First-principles data

| formula | space group | functional | result |
|---|---|---|---|
| HgCd₂STe₂ | Cm | DFT-r2SCAN | hole effective mass (harmonic mean over directions) 0.138 m₀; arithmetic mean of the Voigt and Reuss shear moduli 14.85 GPa; Young's modulus (Voigt–Reuss–Hill average) 40.20 GPa; Poisson's ratio νH in the Hill approximation 0.353; polycrystalline longitudinal sound velocity 3.251 km/s |
| ordered ReS₀.₇₅Se₁.₂₅ | P3m1 | rVV10 | volume 20 Å3/atom |